DFT results

| Formula | Case | Functional | Remark | Result |
|---|---|---|---|---|
| reaction Rh(EtCp)(chd)* → Rh(cyclo[CH2CHCHCHCHCH])(EtCp)* + H* on Rh(111) precovered with 7.6 O per nm² | 1.57 nm² cell, chd: 1,3-cyclohexadiene | harmonic transition-state theory on optB88-vdW//rev-vdW-DF2 | the same calculation in rev-vdW-DF2 missed its lab check on clean surfaces' barriers; the layer rearranges into a lower form than its reference; includes a transfer of charge that depends on the cell, and is probably overstated; the layer has a lower arrangement that the search missed; counts from the reactant's rearranged layer; the top may be too high, as its layer is in a higher form than the reactant's; the search may have missed a lower arrangement of the layer; may be too fast, as any rise to the separated fragments isn't counted | lg(k_fwd/s⁻¹) at 200 °C 9.8; lg(k_fwd/s⁻¹) at 300 °C 10.3; lg(k_fwd/s⁻¹) at 400 °C 10.6 |
| reaction Sc(MeCp)2* + H* → Sc(MeCp)* + MeCpH* on Sc/Si-terminated ScSi(010) (axes c < a < b) | MeCpH: 1-methylcyclopentadiene | r2SCAN+rVV10//rev-vdW-DF2 | the same calculation in rev-vdW-DF2 missed its lab check; the saddle is only one stage's, and another may be higher; DFT didn't follow the whole path | reaction barrier referenced to the separately adsorbed reactants 2.50 eV |
| atomic Si adsorbed on Ni/Si-terminated NiSi(111) precovered with 13.0 O per nm² | 1.16 nm² cell | rev-vdW-DF2 | the surface itself rearranges; the layer rearranges into a lower form than its reference; the layer has a lower arrangement that the search missed; may include a further rebuilding of the surface | d_min(Si–Ni), adsorbate Si to surface Ni 2.16 Å; shortest bond from adsorbate Si to surface Si 2.65 Å |
| alpha-quartz silicon(IV) oxide | Re on the Si site (Re_Si), charge 0, spin 1/2, about C2 symmetry, nucleus: Re with 4 O at 1.86 to 1.89 Å, part of the defect and with the most spin | r2SCAN on HSE06 geometries | transition-metal guests' couplings missed their lab check; the orbital term is left out, and may be large | anisotropic ¹⁸⁷Re hyperfine constant b (A∥ = a + 2b) -201 MHz |